BiGd4O4Sb (space group P4/mmm) was studied in MACE-MPA-0 (machine-learned potential), where its volume equals 20.8 Å³ per atom. CaSe4Sr (space group P4/nbm) was studied in DFT-LDA (remark: doubtful: the gap is so narrow that the bands may be inverted), where its conduction-band effective mass equals 0.38 m_e. Within r2SCAN meta-GGA, MgAg2SnTe4 (space group Aem2) is found to have a ΔE_f of -0.38 eV atom⁻¹. PPbTe2Y4 (space group Imma) was studied in HSE03, where its theoretical VBM–CBM gap equals 0.00 eV. O4SnV (space group I41md) (moments alternating up-down-up-down) was studied in HSE06 hybrid DFT, where its highest spin magnetic moment among all atomic sites equals 0.978 μB. Ba3CdO4 (space group Amm2) was studied in DFT (PBEsol), where its k at 193 nm equals 0.887. Ba4I2STe (space group Cmmm) was studied in r2SCAN meta-GGA, where its volume equals 39.9 Å³ per atom. Within HSE06 hybrid DFT, ScRhSnAl4 (space group P4/mmm) (+0.5% biaxial strain in the (100) plane) is found to have a volume of 17.9 Å³ per atom. CePtSi (space group I41md) was studied in rVV10+SOC, where its near-Fermi-level density of states (DOS, window half-width ≈ 0.2 eV) equals 2.243 states/eV per atom. Within HSE06+D3(BJ), Pt2S2Se4Ti (space group P3m1) (at a pressure of 1.5 GPa) is found to have a near-Fermi-level density of states (DOS, window half-width ≈ 0.2 eV) of 0.161 states/eV per atom. Fe13Ni (space group Amm2) (+0.75% biaxial strain in the (100) plane) was studied in PET-OMat-S (machine-learned potential), where its strain energy E_s equals 1.437 meV atom⁻¹ and its average in-plane stress (σ_xx + σ_yy)/2 (tensile > 0) equals 3.019 GPa. Within rev-vdW-DF2, Cu2CrSe4 (space group I-42m) (-1% uniaxial strain along [001]) is found to have a strain energy E_s of 0.270 meV atom⁻¹ and a uniaxial stress (+ tensile, − compressive) of -0.310 GPa. MnNb4Ru (space group Pmma) was studied in r²SCAN-L (remark: doubtful: it includes the strain energy of another functional's geometry), where its energy relative to the ordered Pmmn structure equals 4.714 meV atom⁻¹. Within MACE-MPA-0 (machine-learned potential), Sr2SiCN4 (space group C2/m) (-2.4% biaxial strain in the (001) plane) is found to have a strain energy E_s of 4.109 meV atom⁻¹ and an average in-plane stress (σ_xx + σ_yy)/2 (tensile > 0) of -1.508 GPa. Within rVV10, C14H12O8S4 (space group P-1) (at a pressure of 4.5 GPa) is found to have a conduction-band effective mass of 3.63 m_e. Ag2PdSr (space group Cmcm) was studied in HSE06 hybrid DFT, where its volume equals 22.7 Å³ per atom.